Calculated properties

the second intermediate in the aqueous cleavage of the Ga-As bond of Ga(OH)2(H2O)-AsH2 (a cluster model of GaAs) by acetic acid, 3 further explicit waters, etchant at 1 mol/L, a path on which the metal first binds the new group; at this point: with the bond whole and a new group other than water on the metal | B3LYP-D4/C-PCM | internuclear distance of the scissile Ga–As bond to the leaving group: 2.823 angstrom
step in which adsorbed NH$_3$ and adsorbed Cl react to give adsorbed NH$_2$ and adsorbed HCl on Ni/Si-terminated NiSi(111) | RPBE//rev-vdW-DF2 (remark: the top lies below the separated reactants or products) | barrier height from the separately adsorbed reactants: 1.31 eV
SiC in P6$_3$mc, Si knock-on, polytype 4H, site: one of the inequivalent positions, coordination: 4 C, cell: 192 atoms at 0 K, recoil direction: [1 -0.01 -0.99 -0.23], angle to bonded-neighbor direction: 4°, impact parameter: 0.1 Å to C lying 1.9 Å ahead, recoil energy: 20.6 eV, one run | HSE06 on r2SCAN geometries (remark: not checked against measurements) | stored energy of the relaxed damage: 10.69 eV
diamond cubic Si in Fd$\bar{3}$m, $\mathrm{Te_{Si}}$–$\mathrm{C_{Si}}$, charge state +1, C_3v symmetry | PBEsol at r2SCAN's lattice | ⟨d(C–Si)⟩ (defect C, 3 neighbors, 64-site cell, 1 k-point): 1.910 angstrom
Mn substituting for W in free-standing monolayer 2H-WS$_2$ | HSE06 hybrid DFT (remark: such sites, shapes and spins missed their lab check) | d$_{NN}$(Mn–S), q = +1: 2.33 angstrom | Mn Bader charge, charge state +1: 1.07 e | d$_{NN}$(Mn–S), q = 0: 2.33 angstrom | Mn Bader charge, charge state 0: 1.15 e | d$_{NN}$(Mn–S), q = -1: 2.32 angstrom | Mn Bader charge, charge state -1: 1.17 e
solid Ir(C6H10)(C5H5) (C6H10 has SMILES C=C(C)C(=C)C), molecular solid, P21/c, 4 f.u. per primitive cell, assumed isostructural with the cobalt analogue | rev-vdW-DF2 (remark: this method missed its lab check on differences between like compounds; melting and decomposition are ignored; this method overstates metal-organics' vapor pressures, on average over tenfold; this functional's sublimation energies depend on the pseudopotentials) | log10 VP (Pa, 25 °C): 0.2 | log10 VP (Pa, 75 °C): 2.4 | log10 VP (Pa, 125 °C): 4.0 | sublimation temperature T$_{sub}$ at a vapour pressure of 1 mmHg: 340 K
AlH(CH$_3$)F adsorbate on the Al/Rh-terminated RhAl(110) facet | RPBE//rev-vdW-DF2 (remark: the same calculation in rev-vdW-DF2 missed its lab check) | energy of adsorption (negative = exothermic): -2.05 eV | reaction energy to form it from solid aluminum and gaseous CH$_4$, HF and H$_2$: -2.25 eV
SiH$_2$N(C(CH$_3$)(NCH$_3$))(CH$_3$) adsorbed on the Ir(111) surface | rev-vdW-DF2 | minimum adsorbate–surface N–Ir distance: 2.08 angstrom | minimum adsorbate–surface C–Ir distance: 2.09 angstrom | minimum adsorbate–surface Si–Ir distance: 2.33 angstrom | maximum C–N bond distance in the adsorbate: 1.53 angstrom | internal C-C bond length of the adsorbate: 1.52 angstrom | nitrogen–silicon bond length in the adsorbate: 1.86 angstrom
Ru(0001)-(2×2) with 0.25 ML of O in hcp sites, N atom (bonded to 2 C and Hf, and to Ru of the surface) of intact adsorbed HfCp(NMe2)3, surface concentration Γ = 0.99 nm⁻² | r2SCAN ΔSCF on r2SCAN+rVV10 geometries (remark: not checked against measurements) | N 1s core-level shift relative to N bonded to 2 C and Hf in gas-phase HfCp(NMe2)3, with the work function of the adsorbate-free surface added: 0.29 eV | initial-state part of the N 1s shift (relative to N bonded to 2 C and Hf in gaseous HfCp(NMe2)3, after adding the adsorbate-free surface's work function): 2.66 eV | final-state (screening) part of the N 1s shift (relative to N bonded to 2 C and Hf in gaseous HfCp(NMe2)3, after adding the adsorbate-free surface's work function): -2.37 eV
rutile GeO2 in P42/mnm, Al on Ge's site next to a vacancy of O, charge +1 | r2SCAN meta-GGA (remark: such values missed their lab check) | mean O 1s BE shift vs. defect-free bulk in the initial-state approximation (2 atoms 2.9 Å from the defect centre, higher-valued of 2 groups at this distance): 0.63 eV | initial-state Ge 2p core-level binding energy shift relative to the pristine crystal for an atom 3.0 Å from the defect center: 0.67 eV | O 1s core-electron binding energy shift ΔCEBE referenced to defect-free bulk (initial-state model, mean of 2 atoms at a distance of 3.5 Å from the defect centre): 0.67 eV | initial-state Ge 2p core-level binding energy shift relative to the pristine crystal for an atom 3.6 Å from the defect center: 0.04 eV | initial-state O 1s core-level binding energy shift relative to the pristine crystal for an atom 3.7 Å from the defect center: 0.45 eV | initial-state O 1s core-level binding energy shift relative to the pristine crystal for an atom 4.2 Å from the defect center: 0.62 eV
Ti(NH$_2$)I$_3$ adsorbate on the N/Ti-terminated TiN(100) facet | r2SCAN+rVV10//rev-vdW-DF2 (remark: the same calculation in rev-vdW-DF2 missed its lab check) | reaction energy to form it from solid titanium and gaseous HI, NH$_3$ and H$_2$: -8.60 eV
dissociative ionization of gaseous MoH$_4$ by electron impact to give rearranged MoH$_3$⁺, neutral H and 2 outgoing electrons | PBE0-D3(BJ)//ωB97X-D3(BJ) (remark: not checked against measurements) | thermochemical threshold E$_{th}$(0 K): 9.89 eV
thermal ALD of Mo on Mo(110) from MoOCl3, then (CH3)2NNH2, doses: 10 Pa for 2 s then 100 Pa for 10 s, with 5 s purges | a mean-field microkinetic model on rev-vdW-DF2 (worse than guessing on published processes) (remark: this model missed its lab check; saturation is unsure, as dense layers rebuild the surface; no growth of Mo, with solid C favoured; that may be false, as this functional puts deposition too far uphill; not yet steady) | net growth per cycle (GPC) of Mo at 300 °C: 0.082 atoms/nm²
ScAl7N8 in Cm, Mo on Al's site, an ordered alloy, on the 2a site with 4 N neighbours at a mean 1.91 Å | r2SCAN with HSE06 band edges (remark: less sure for a partly filled d or f shell; an unsure finite-size correction; the host's gap may be too narrow) | (3+/2+) thermodynamic transition level above the valence band edge: 1.31 eV | (3+/2+) thermodynamic transition level below the conduction band edge: 4.04 eV
SiO$_2$/Si(001) (model 2), Si dangling bond (backed by three Si, a centre of the Pb family) near the interface, 1.2 Å into the Si from interface 2, total charge 0, reaction: Si-H + H′2 → Si-H′ + HH′ | r2SCAN meta-GGA (remark: one path at one site in one model; the reactants have a lower arrangement; only H's modes are counted; the same calculation in HSE06 missed its lab check) | ZPE correction to the forward barrier (H): -0.057 eV | zero-point energy contribution to the forward reaction barrier for deuterium: -0.040 eV | ZPE(transition state) − ZPE(final state) for hydrogen: -0.066 eV | ZPE correction to the reverse activation energy (D): -0.046 eV | zero-point vibrational energy (ZPVE) correction to the energy of reaction, with H: 0.008 eV | reaction ZPE change, products minus reactants, with D: 0.006 eV
wz-AlN, film orientation (0001), biaxial strain 0%, domain state: single | DFT-LDA (remark: not checked against measurements) | effective thin-film piezoelectric coefficient d$_{33}$,f (substrate-clamped, along the surface normal): 4.44 pm/V